DFT results

Compound  Functional  Closest Ag-Ag approach [Å]
Σ11(113)[1-10] symmetric tilt GB in fcc Ag  DFT-r2SCAN  2.74